Computed values

At the HSE06 level, a neutral Cu vacancy (4-fold site) in Cu7BiO12 (space group Im-3) (40-atom cell, from the pure elements) (remark: doubtful: it includes the strain energy of another functional's geometry) shows an E_f of 5.52 eV.

At the PET-OMat-S (machine-learned potential) level, Ag2AlTe3 (space group Cc) shows a B_0 of 41 GPa.

According to PBEsol, a (100) slab of Mn2GaGe (space group #107) (5.4 Å thick film) (remark: doubtful) has a specific surface energy of 2.00 J m⁻².

According to N12, Ba2ZnAsSb (space group #11) has a directionally averaged hole effective mass (harmonic mean) of 0.163 m_e.